Calculated properties

r²SCAN with spin-orbit coupling gives Pb3MgSe2S2 (I4/mmm, tetragonal) an E_inv (r2SCAN, negative for inverted bands) of 0.10 eV.
r²SCAN with spin-orbit coupling predicts that Ga3P2Se (P-3m1) has an E_inv (r2SCAN, negative for inverted bands) of 0.52 eV.
r²SCAN with spin-orbit coupling predicts that MgGa2As2Se4 (R-3m, rhombohedral) has an E_inv (r2SCAN, negative for inverted bands) of 0.27 eV.
r²SCAN with spin-orbit coupling predicts that ZnGeAs2 (P-42c, tetragonal) has an E_inv (r2SCAN, negative for inverted bands) of 0.09 eV.